Computed values

According to r2SCAN, Li3Te (Pm-3m) (at the lattice parameters of Ag3Te) has a density of states N(E) averaged over approximately E_F ± 0.2 eV of 0.184 states/eV per atom, an orientationally averaged unscreened plasma frequency of 3.673 eV and a ρ_0λ averaged over transport directions of 27.51 10⁻¹⁶ Ω m².
At the HSE06 level, IrPTe (P213) shows a formation enthalpy of -0.70 eV/atom.
At the EAM (force field) level, AlMo2W (P42/mmc) shows a shear modulus (VRH average) of 108.7 GPa, a Young's modulus (Voigt–Reuss–Hill average) of 283.6 GPa, an elastic modulus C11 of 417.0 GPa, an elastic modulus C12 of 141.3 GPa, an elastic modulus C13 of 152.2 GPa and an elastic modulus C33 of 460.9 GPa.
At the r2SCAN level, GeSb (Fm-3m) shows a density of states N(E) averaged over approximately E_F ± 0.2 eV of 0.453 states/eV per atom, an orientationally averaged unscreened plasma frequency of 10.86 eV and a ρ_0λ averaged over transport directions of 6.613 10⁻¹⁶ Ω m².
According to r2SCAN, Ca3BaGe8 (R32) (at the lattice parameters of BaCa3Si8) (remark: without LO-TO splitting) has a highest optical phonon frequency at Γ of 292 1/cm.
At the PET-OMat-S (machine-learned potential) level, GaW6Ti (Amm2) shows a lowest zone-centre optic mode frequency (negative when imaginary) of 97.13 1/cm.
At the mBEEF level, K2MnH5 (P4/mmm) (remark: not the ground state; doubtful: it includes the strain energy of another functional's geometry) shows a formation enthalpy of -0.17 eV/atom.
At the r2SCAN+rVV10 level, Zr2CaTeO8 (Cmmm) (+3% isotropic strain within the (001) plane) shows a theoretical E_g of 2.51 eV.
According to PBEsol, Cd3MgTe2SSe (Pm) has a polycrystalline longitudinal elastic wave velocity v_l of 3.562 km s⁻¹, an aggregate shear-wave velocity V_S of 1.662 km s⁻¹ and a θ_D^el of 180.0 K.
At the rMGGAC level, RuAl2 (Fddd) (+0.5% biaxial strain in the (100) plane) shows a theoretical direct gap E_g,dir of 1.359 eV.
According to r2SCAN+SOC, La3Sb2Te (P-3m1) has a density of states N(E) averaged over approximately E_F ± 0.2 eV of 0.367 states/eV per atom.
According to PET-OMat-S (machine-learned potential), W4Nb2TaMo (C2/m) has a V/N of 16.8 Å^3/atom.